Calculated properties

Calculations on Ge1 Si3 (P2/m) with DFT-PBE yield a lattice constant a of 6.782 Å, a lattice constant b of 3.922 Å and a lattice constant c of 6.786 Å.

Calculations on F4 Mg1 Zn1 (Cmmm) with GLLB-SC yield a mean electron mass of 0.60 m_e.

Measurements on bulk KF (Fm-3m) find a band gap of 10.9 eV. With HSE06@PBE, we obtain for rocksalt potassium fluoride(110) surface (7.5 Å film) a calculated smallest direct gap of 6.664 eV.

Calculations on AgCu4Al5 (Cm) with PET-OMat-S (machine-learned potential) yield an energy of formation of -0.15 eV/atom.

With DFT-PBEsol, we obtain for Co1 Fe1 Ni2(110) surface (Pmmm) (8.0 Å film) a surface energy of 2.41 J/m2.

When ZnSe (F-43m) is measured, the electron affinity is 4.09 eV (300 K). With DFT-PBE, we obtain for the (10-10) surface of wurtzite ZnSe (P63mc) (10.5 Å film) an electron affinity of 4.04 eV.

Calculations on Cu1 Ga1 In1 O4 (R3m) with DFT-PBE yield a lattice constant a of 3.426 Å and a lattice constant c of 24.84 Å.

Calculations on the (010) surface of NbVO5 (Cm) (5.6 Å film) with RPBE (remark: doubtful: it includes the strain energy of another functional's geometry) yield a surface energy of 0.25 J/m2.

Calculations on a 2D sheet of arsenic selenide (C2/m) (4 layers) with r2SCAN+D4 yield an electron affinity of 4.46 eV.

With PBE+D3(BJ), we obtain for a neutral missing As atom (site 4 of 4) in Al1 As6 Ga5 (R3) (24-atom cell, from the pure elements) (remark: doubtful: it includes the strain energy of another functional's geometry) a defect formation energy of 3.20 eV.

Calculations on Mg1 O2 Zn1 (P$\bar{4}$m2) with DFT-PBEsol yield a density of 4.273 g/cm³, a mean distance to the nearest neighbour of 1.971 Å, a mean distance from Zn to its 4 nearest neighbours of 1.978 Å and a mean distance from Mg to its 4 nearest neighbours of 1.968 Å.

Calculations on HZO (I4$_1$/a) with DFT-PBE yield a highest zone-centre vibration of the computed cell of 687.0 cm⁻¹ and an energy of mixing from HfO2 and ZrO2 in the P42/nmc structure of 0.311 meV/atom.

Calculations on Bi1 Ge2 Sb3 Te8 (Cm) with DFT-PBEsol (remark: doubtful: it includes the strain energy of another functional's geometry) yield an energy of formation of -0.11 eV/atom.

With DFT-PBEsol, we obtain for Al1 As1 W1(110) surface (I4mm) (9.3 Å film) a calculated band gap of 0.00 eV.

With TPSS, we obtain for an Al-for-Mg substitution in Mg2 Sc1 (P6$_3$/mmc) (25% Al) a density of states within about 0.4 eV of the Fermi level of 0.940 states/eV per atom.

Calculations on a sheet of Sn2GeTe4Se2 with DFT-PBEsol yield a density of states within about 0.4 eV of the Fermi level of 0.421 states/eV per atom and an energy of mixing from Sn2GeSe6 and Sn2GeTe6 as such sheets of 3.638 meV/atom.

Calculations on Cd1 O3 S1 Zn3 (Pm) with DFT-PBEsol yield an energy of formation of -1.12 eV/atom.

With DFT (LDA), we obtain for a neutral Al-on-Sb antisite in AlSb (F-43m) (32-atom cell) a net spin moment of the cell of 0.077 μB and a largest spin moment on one atom of 0.004 μB.

Calculations on Cs1 F2 K1(110) surface (P4/mmm) (8.6 Å film) with DFT-PBEsol yield a surface energy of 0.10 J/m2.

With DFT-PBEsol, we obtain for Si1 Sn1 V6 (Pm$\bar{3}$) (remark: doubtful) a density of states within about 0.4 eV of the Fermi level of 1.105 states/eV per atom.

Calculations on N2 Nb1 Ta1(11$\bar{2}$0) surface (P$\bar{6}$m2) (6.0 Å film) with DFT-PBE yield a work function of 3.90 eV.

With DFT-PBE, we obtain for a neutral Mg vacancy in Li11Mg (P-6m2) (48-atom cell) a density of states within about 0.4 eV of the Fermi level of 0.445 states/eV per atom.

Calculations on a Si-for-Al substitution (site 2 of 4) in Al2 Ga1 N3 (Cm) (1 in 8) with DFT-PBE yield a lattice constant a of 16.43 Å, a lattice constant b of 3.157 Å, a lattice constant c of 5.127 Å, a mean distance from the doped site to its 4 nearest neighbours of 1.798 Å and a change in volume per atom of 0.668 %.

With DFT-PBEsol, we obtain for the (100) surface of NiFe (C2/m) (12.2 Å film) a net moment of 1.63 μB/atom.